Computed values

## CdZnH4 (Cmmm)
SevenNet-l3i5 (machine-learned potential) results
lowest Γ-point phonon frequency excluding acoustic modes (imaginary reported as negative): 42.28 cm⁻¹

## TiVCN (P4/mmm)
WC results
remark: without LO-TO splitting
highest phonon wavenumber at q = 0 (without LO–TO splitting): 653 cm⁻¹

## tetragonal Al2Ga3N5 (I-4m2, no. 119), +1% uniaxial deformation along [001]
GGA-PBE results
atomic volume: 11.3 A^3/atom

## tetragonal Zn2SSe (P-4m2, no. 115)
PBE+D3 results
formation energy: -0.78 eV/atom

## rhombohedral MgPbS2 (R-3m, no. 166)
GGA-PBE results
hole eff. mass (directional harmonic avg.): 0.337 m₀

## orthorhombic In6PNAs4 (Pmm2, no. 25), (001) in-plane biaxial strain of -1.2%
PET-OMat-S (machine-learned potential) results
strain energy: 1.710 meV atom⁻¹
avg. in-plane stress (+ = tension): -0.895 GPa

## tetragonal KRbCl2 (P4/mmm, no. 123), -1.6% uniaxial deformation along [001]
GGA-PBE results
mean transverse strain ε_trans: 0.176 %

## monoclinic Al2GaIn5N8 (Cm, no. 8), (001) in-plane biaxial strain of -3.6%
r²SCAN results
cell length a: 21.84 angstrom
b-axis lattice constant: 3.251 angstrom
c: 6.050 angstrom
calculated density: 6.443 g cm⁻³
mean NN distance: 1.977 angstrom
shortest In nearest-neighbour distance: 2.078 angstrom

## orthorhombic AlFeCo2 (Cmmm, no. 65)
SCAN results
remark: doubtful: it includes the strain energy of another functional's geometry
E − E(Cmcm): 13.42 meV atom⁻¹

## trigonal GaInS2 (P-3m1, no. 164)
PET-OMAD-S+D3(BJ) (machine-learned potential) results
atomic volume: 22.4 A^3/atom

## orthorhombic MnCs2Te2 (Ibam, no. 72), -4.5% uniaxial deformation along [010]
SCAN results
largest on-site spin moment: 4.395 μB

## orthorhombic WTaTi (Imma, no. 74)
GGA-PBEsol results
average DOS within approximately ±0.2 eV of the Fermi level: 0.928 states/eV per atom
G_VRH: 66.62 GPa
aggregate Young's modulus Y (VRH): 180.8 GPa

## monoclinic Cu3Co3V2 (C2/m, no. 12), -3% uniaxial deformation along [001]
GGA-PBE results
average DOS within approximately ±0.2 eV of the Fermi level: 0.662 states/eV per atom
strain energy: 4.234 meV atom⁻¹
uniaxial stress (+ tensile, − compressive): -3.848 GPa

## cubic SnCs4S4 (P-43m, no. 215)
revPBE results
formation energy: -0.96 eV/atom

## ilmenite-type MgGeO3 (R-3), at 2.5 GPa
LDA results
hole eff. mass (directional harmonic avg.): 1.976 m₀

## monoclinic BiBaO3 (C2/m, no. 12), strained +2.25% in shear between [010] and [001]
GGA-PBEsol results
mean NN distance: 2.268 angstrom
shortest Bi nearest-neighbour distance: 2.133 angstrom
longest Bi–X distance (X = first-shell neighbor): 2.290 angstrom

## monoclinic Sn2GeSiO8 (Pm, no. 6), (001) in-plane biaxial strain of +1.5%
LDA results
hole eff. mass (directional harmonic avg.): 1.509 m₀

## monoclinic Hg5CdSe6 (Pm, no. 6)
PET-OMat-S (machine-learned potential) results
bulk elastic modulus: 41 GPa

## rhombohedral FeMn3Si4 (R3, no. 146), strained +3% in shear between [1-100] and [0001]
GGA-PBEsol results
magnetic moment per atom: 0.33 μ_B/atom

## rhombohedral Ga2In2Sb3P (R3m, no. 160), under uniaxial strain of +4.5% in the [11-20] direction, other dimensions fixed
GGA-PBE results
remark: doubtful
strain energy: 12.56 meV atom⁻¹

## orthorhombic Ga7P6As (Imm2, no. 44), -1% uniaxial deformation along [100]
GGA-PBE results
remark: doubtful
electron band mass: 0.09 m₀

## monoclinic SnSi3 (P21/m, no. 11)
r²SCAN results
remark: without LO-TO splitting
highest phonon wavenumber at q = 0 (without LO–TO splitting): 475 cm⁻¹

## LiZn2 (P6/mmm)
PET-OMat-S (machine-learned potential) results
remark: without LO-TO splitting
highest phonon wavenumber at q = 0 (without LO–TO splitting): 276 cm⁻¹

## orthorhombic Sn2ZrHfPb4O12 (Amm2, no. 38)
GGA-PBEsol results
atomic volume: 14.0 A^3/atom

## tetragonal Mo2Ti2CN (I-4m2, no. 119), (100) in-plane biaxial strain of +2.4%
GGA-PBE results
c: 8.732 angstrom
calculated density: 6.570 g cm⁻³
mean NN distance: 2.042 angstrom
shortest N nearest-neighbour distance: 2.060 angstrom
longest N–X distance (X = first-shell neighbor): 2.174 angstrom
(100) out-of-plane strain: -1.239 %

## rhombohedral AlScN2 (R-3m, no. 166)
GGA-PBE results
formation energy: -1.70 eV/atom

## hexagonal MnNa6Si3P (P63mc, no. 186)
GGA-PBE results
magnetic moment per atom: 0.00 μ_B/atom

## akimotoite (MgSiO3), (0001) in-plane biaxial strain of +3%
PW91 results
theoretical E_g^dir: 4.885 eV
measured: unstrained MgSiO3 (enstatite, Pbca): band gap = 8.8 eV (300 K, normal-incidence specular reflectance)

## orthorhombic Ni3Pd2RuSi3 (Amm2, no. 38), (001) in-plane biaxial strain of +1.5%
SevenNet-l3i5 (machine-learned potential) results
atomic volume: 12.7 A^3/atom

## β-Sn3N4 (P63/m), +2% biaxial strain in the (0001) plane
PET-MAD-S 1.6 (machine-learned potential) results
strain energy: 9.103 meV atom⁻¹
avg. in-plane stress (+ = tension): 4.333 GPa

## CuCo2O4 (Fd-3m)
GGA-PBE results
largest on-site spin moment: 0.266 μB

## tetragonal CuNaO (I4/mmm, no. 139), (001) in-plane biaxial strain of -1%
LDA results
hole eff. mass (directional harmonic avg.): 2.946 m₀
strain energy: 1.400 meV atom⁻¹
avg. in-plane stress (+ = tension): -1.630 GPa